At the DFT (r2SCAN) level, KMg4SbBi2 (space group P4/mmm) (+1.6% uniaxial strain along [001]) shows a strain energy of 0.850 meV per atom and a σ (uniaxial, tension positive) of 0.532 GPa.